r²SCAN gives La3AgSn2 [Pnma] a DOS at the Fermi level of 0.41 per eV per atom.
r2SCAN+U gives Cr3Li2NiO8 [R-3m, rhombohedral] a computed insulating-spin bandgap of 3.27 eV.